DFT results

A15 Mo3Si (Pm-3n), Ga substituting for Mo, 1 in 24 / r2SCAN / substitutional energy: 1.70 eV
Rb₂HgGeSe₄ (I4̄, no. 82), (100) surface, 3.9 Å film / PBEsol / E_surf: 0.22 J/m2
Zr₂PdH₂, (100)-oriented slab, about 8 Å thick / r2SCAN / calculated Eg: 0.00 eV
Th2Al2C3 (Pnnm), barium atom occupying a thorium lattice site, 1 in 8 / HSE06 / density of states N(E) averaged over approximately EF ± 0.4 eV: 0.189 states/eV per atom
V3Ru (Fm-3m), (110) surface, 4.2 Å film / PBEsol / calculated Eg: 0.00 eV
Zr₇C₃N₄ (Cm, no. 8), neutral C vacancy (V_C) (site 1 of 3), 42-atom cell / r2SCAN / density of states N(E) averaged over approximately EF ± 0.4 eV: 0.259 states/eV per atom
GeSiO₄ (Cmmm, no. 65), (010) surface, 9.2 Å film / PBEsol / conduction band minimum below the vacuum level: 5.53 eV
Sc₄PdIn₃ (P4/mmm, no. 123) / HSE06 / ΔEf: -0.65 eV/atom
Ga₇P₄AsSb₂ (Cm, no. 8), neutral As on the Sb site (As_Sb) (site 2 of 2), 28-atom cell / SCAN / calculated width of the largest electronic gap close to EF: 0.563 eV / calculated gap between the highest occupied and lowest unoccupied levels: 0.563 eV
Si6Ge5Sn (P-4m2), Sb substituting for Ge (site 3 of 3), 1 in 20 / OFR2 (remark: doubtful: it includes the strain energy of another functional's geometry) / substitutional energy: 0.93 eV
AgAuAl₂O₄ (P6̄m2, no. 187), (112̄0) surface, 4.3 Å film / PBEsol / conduction band minimum below the vacuum level: 3.88 eV
MgCuAs (P3m1, no. 156), neutral Cu vacancy (V_Cu) (7-fold site), 54-atom cell, from the pure elements / r2SCAN+rVV10 / formation enthalpy: -0.67 eV
Fe₂S₃N (Pm, no. 6) / HSE06 / net magnetic moment μ: 0.17 μ_B/atom
AgZn₄ (I4/mmm, no. 139), neutral Zn vacancy (V_Zn) (next to 12 Zn), 25-atom cell / r2SCAN+D3(BJ)-ATM / density of states N(E) averaged over approximately EF ± 0.4 eV: 0.252 states/eV per atom
CdAlSbSe (R3m, no. 160) / r2SCAN / calculated Eg: 0.90 eV
double perovskite MgLa₂GeO₆ / DSH / calculated width of the largest electronic gap close to EF: 7.130 eV / calculated gap between the highest occupied and lowest unoccupied levels: 7.130 eV
Cd6SSe2Te3 (P-4m2), neutral Se vacancy, 24-atom cell / N12-SX / calculated width of the largest electronic gap close to EF: 1.458 eV / calculated gap between the highest occupied and lowest unoccupied levels: 1.458 eV
Mg₄NiPtS₈ (C2/m, no. 12) / MACE-MPA-0 (machine-learned potential) / V/N: 20.2 Å³ per atom
In2MnZr2S6 (C2/m) / LDA (remark: not the ground state) / largest on-site spin moment: 4.224 μ_B
MgPbSn4Se6 (P2/m), neutral Se vacancy (site 2 of 4), 24-atom cell, from the pure elements / r2SCAN / formation enthalpy: 2.28 eV
Sr₅Au₂Ag (Fmmm, no. 69), In on the Au site (In_Au), 1 in 8 / MACE-MPA-0 (machine-learned potential) / substitutional energy: 1.02 eV
RbMgCrBr₆ (P312, no. 149) / HSE06 / V/N: 34.1 Å³ per atom
Pb₃CdSnTe₅ (Cm, no. 8) / HSE06 / calculated Eg: 0.69 eV
AuTlS2 (P4/mbm), Ga substituting for Tl, 1 in 8 / HSE06 / calculated width of the largest electronic gap close to EF: 0.544 eV / calculated gap between the highest occupied and lowest unoccupied levels: 0.544 eV